Simulation summary

Within r2SCAN+rVV10, the etch step (*O)2SiF2 + HF(g) + HF(g) → (*O)SiF3 + *OH + HF(g) (HF breaking the Si-O back bond, with a second HF as the proton's relay; once the site has reacted with 1 HF) on α-cristobalite SiO2(101) with 4.9 NH2 per nm² (1.63 nm² cell) (remark: this method missed its lab check on barriers; a higher saddle may lie on the way; the surface is metastable, as it has a lower form) is found to have an activation barrier (from the adsorbed state) of 1.29 eV, a transition-state energy (relative to the separated reactants) of -0.12 eV and a reverse barrier (from the adsorbed products) of 0.75 eV.